First-principles data

a-InGaZnO4 obtained at a quenching rate of 270 K ps⁻¹, 24 Ga atoms, defect-free, quenched sample 3
functional: r²SCAN with semicore states
remark: such values missed their lab check; a learned potential made the glass
average magnitude of the ⁷¹Ga quadrupole coupling constant C_Q over all Ga atoms: 17.9 MHz
mean gallium-71 quadrupolar coupling magnitude C_Q for the 18 atoms with 4 oxygen nearest neighbours: 18.1 MHz
mean gallium-71 quadrupolar coupling magnitude C_Q for the 6 atoms with 5 oxygen nearest neighbours: 17.4 MHz